the (314̄4) twinning boundary in Ru (hcp) was studied in r2SCAN (remark: this method missed its lab check), where its grain-boundary energy γGB equals 2.098 J/m2 and its excess volume per unit area equals 0.30 Å.

the Σ3 (55-1)/(117)[1-10] asymmetric tilt grain boundary in bcc W was studied in RPBE (remark: the same calculation in r2SCAN missed its lab check), where its grain-boundary energy, γGB equals 1.786 J/m2.

the asymmetrical tilt grain boundary Σ3 (11 11 7̄)/(1̄ 1̄ 17), rotation axis [11̄0], in fcc Al was studied in r2SCAN (remark: this method missed its lab check; may include another fault beside the boundary; a lower structure may exist), where its grain-boundary energy γGB equals 0.487 J/m2 and its excess volume per unit area equals 0.16 Å.

Within r2SCAN, the Σ57 (871)[-111] symmetric tilt grain boundary in fcc Cu (remark: this method missed its lab check; a lower structure may exist; may depend on the cell's size) is found to have a grain-boundary energy γGB of 0.668 J/m2 and an excess volume per unit area of 0.17 Å.

the Σ53 (6-41)[11-2] symmetric tilt grain boundary in bcc Mo was studied in r2SCAN (remark: this method missed its lab check), where its grain-boundary energy γGB equals 2.188 J/m2 and its excess volume per unit area equals 0.27 Å.

the Σ77 (645)[11-2] symmetric tilt grain boundary in fcc Rh was studied in PBEsol (remark: the same calculation in r2SCAN missed its lab check), where its grain-boundary energy, γGB equals 1.399 J/m2.

the 50° asymmetrical (3̄ 0 1)//(5̄ 1̄ 8) boundary in C11b-structured MoSi₂ was studied in PBEsol (remark: not checked against measurements), where its grain-boundary energy γGB equals 2.39 J/m2.

Within RPBE, the Σ41 (540)[001] symmetric tilt grain boundary in fcc Ir (remark: the same calculation in r2SCAN missed its lab check) is found to have a grain-boundary energy, γGB of 1.458 J/m2.

the Σ37 (610)[001] symmetric tilt grain boundary in CsCl-type RhAl was studied in PBEsol (remark: not checked against measurements), where its grain-boundary energy, γGB equals 1.291 J/m2.

Within r2SCAN, the Σ9 (221)[1-10] symmetric tilt grain boundary in bcc Fe (remark: this method missed its lab check; r2SCAN probably overstates its magnetism) is found to have a grain-boundary energy, γGB of 1.382 J/m2 and an excess volume per unit area of 0.21 Å.

the Σ3 (112)[1-10] symmetric tilt grain boundary in CsCl-type IrAl was studied in RPBE (remark: not checked against measurements), where its grain-boundary energy, γGB equals 0.490 J/m2.